PET-OMAD-S (machine-learned potential) predicts that CaGa2S4 (space group Cccm) (+1.5% uniaxial strain along [100]) has an E(ε) − E(0) of 1.617 meV atom⁻¹ and an applied uniaxial stress (σ > 0 for tension) of 1.633 GPa. PBEsol gives intermetallic Fe<sub>5</sub>Co<sub>3</sub> (space group Im-3m) (+0.8% isotropic strain within the (001) plane) a ρ of 8.540 g cm⁻³, a mean NN distance of 2.433 Å, a shortest Fe–neighbor distance in the first coordination shell of 2.433 Å, a maximum first-shell bond length around iron of 2.433 Å and an out-of-plane strain normal to (001) of -0.841 %. PBE gives intermetallic Ru<sub>4</sub>Rh (space group I4/mmm) a c-axis resistivity–mean free path product of 6.290 10⁻¹⁶ Ω m². PBEsol gives the barium potassium sulfide BaK<sub>2</sub>S<sub>2</sub> (space group P-3m1) (+1% strain along [11-20], no Poisson relaxation) a theoretical energy gap of 2.65 eV.